Simulation summary

rev-vdW-DF2 run on the reaction Mo(CH3NCH2)(N(CH3)2)* → Mo(N(CH3)2)* + CH3NCH2* on Mo(321) (remark: this method puts whole depositions too far uphill) finished: reaction energy for separately adsorbed reactants and products = 0.14 eV
optB88-vdW//rev-vdW-DF2 run on elementary step CH3CH2C(O)CHCHCHC* + O* → CH3CH2C(O)CHCCHC* + OH* on Ru(0001) (remark: not checked against measurements) finished: reaction energy for separately adsorbed reactants and products = 0.47 eV
rev-vdW-DF2//r²SCAN+rVV10 run on a-SiO2 (4.1 OH/nm²), reaction PhCOOH → C7H5O2* + H* (by O-H scission, opening one of the surface's Si-O bonds; PhCOOH = benzoic acid), supercell area of 1.45 nm² (remark: not checked against measurements; one patch of a glass that a learned potential made; the slab has a lower form) finished: reaction energy with the products still adsorbed, referenced to the separated reactants = -0.50 eV